Computed values

crystal, symmetry, system, functional, remark, surface energy σ [J/m2]
Bi₃O₅ (111̄), C2/m, -, r2SCAN+rVV10, perhaps lowered by a distortion, 0.52
ScNi4Si, Cmmm, "(131) surface, no spin", DFT (r2SCAN), -, 2.11
YAlTe₃ (010), Ama2, -, r2SCAN+rVV10, -, 0.08
RuIr (101̄1), P6̄m2, -, DFT (r2SCAN), -, 2.93